First-principles data

Crystal; Symmetry; System; Functional; Remark; Result
(10-10)-oriented PdMnS2 surface; R-3m; 4.5 Å thick film; vdW-DF-C09; -; work function 5.04 eV
Ni2PdRhGe2; P4mm; neutral Pd-on-Ge antisite (Pd_{Ge}) (next to 4 Ni, 4 Pd and 1 Rh), 24-atom supercell, referenced to the pure elements; GGA-PBEsol; -; defect formation energy 3.09 eV
ordered Sr0.5Ca0.5O2; C2/m; -; SevenNet-0+D3(BJ) (machine-learned potential); -; volume 13.9 Å³ per atom
La3Rh2C2N3; I4/mmm; neutral La vacancy (13-fold site), 50-atom cell, from the pure elements; r²SCAN+SOC; doubtful: it includes the strain energy of another functional's geometry; defect formation energy 3.43 eV
NiFe5Hf6; C2/m; Zn-on-Fe substitution (Zn_{Fe}) (site 2 of 3), 1 of 10 replaced; PBEsol+DMFT; -; "largest lasting moment of a d shell in the paramagnet 0.391 μB; largest instantaneous moment of a d shell 1.711 μB"
CoWGe2Si2; P4/mmm; Ga-on-Si substitution (Ga_{Si}), doped with 12.5% gallium; GAM; -; density of states within about 0.4 eV of the Fermi level 0.324 states/eV per atom
Zn3CdTa2N6; C2; -; GGA-PBEsol; -; "mean distance from Cd to its 6 nearest neighbours 2.539 Å; mean distance from Zn to its 6 nearest neighbours 2.350 Å"
melilite-type CuBa2Ge2O7; -; -; r²SCAN; -; volume 16.4 Å³ per atom